First-principles data

| compound | space group | case | method | remark | result |
|---|---|---|---|---|---|
| ordered Hf0.5Zr0.5O2 | Pc, monoclinic | pair made of a La atom occupying a Zr lattice site and an Y atom occupying a Zr lattice site, an ordered alloy | DFT-r2SCAN | the host may rearrange around La_Zr–Y_Zr(+1) | (+/0) defect level above the top of the valence band 0.09 eV |
| beta-Ga2O3 | - | pair made of an In atom occupying a Ga lattice site and a Li atom occupying a Ga lattice site | DFT-HSE06 | the host may rearrange around In_Ga–Li_Ga(+2); the host may rearrange around In_Ga–Li_Ga(+1) | (2+/+) defect level above the top of the valence band 0.60 eV; (2+/+) defect level below the bottom of the conduction band 3.58 eV |